Within r²SCAN+SOC, the Ta2WMo6 (100) surface in C2/m (12.2-Å-thick slab) is found to have a work function of 3.94 eV.

The (110) surface of TaOsSb in F-43m (8.7 Å film) was studied in PBEsol, where its work function equals 4.43 eV.